## MoSi2 (molybdenum disilicide) in I4/mmm, paired Mo and Si vacancies
r2SCAN results
remark: not checked against measurements; a lower path may exist; uses lower magnetic states in which it wasn't relaxed; an unusually large prefactor, for which the harmonic approximation is untested
Vineyard attempt frequency in the basal plane: 1700 THz